DFT results

Formula, Case, Functional, Remark, "Core-level Ru 3d5/2 binding energy (from the Fermi level, calibrated to one measured line) [eV]", Core-level Ru 3d5/2 binding-energy shift (relative to the substrate's own line) [eV]
Ru(0001) (clean surface), "surface Ru atom (bonded to 9 Ru, and to Hf of the adsorbate; level with the adsorbate-free surface's top heavy atom) beside intact adsorbed HfCl4, areal coverage of 0.99 per square nanometer", PBEsol ΔSCF on r2SCAN+rVV10 geometries, "its lab check passed, but had no case like this", 279.53, -0.46